a free-standing (001) film of 6 cation layers cut from polar orthorhombic (Pca21) HfO2, polar axis c, at +1.5% biaxial strain, with 1 × (OH⁻ added on the positive face and H⁺ added on the negative face) per 27 Å² cell
functional: PBEsol on r2SCAN+rVV10 geometries
remark: not checked against measurements
surface energy (mean of both faces, relative to the equally strained crystal and free H2O at 0 K): 1.2 J/m²
energy relative to the bulk monoclinic (P21/c) phase without strain and free H2O at 0 K: 430.6 meV per cation
energy of the equally strained crystal that it was cut from relative to the bulk monoclinic (P21/c) phase without strain: 80.7 meV per cation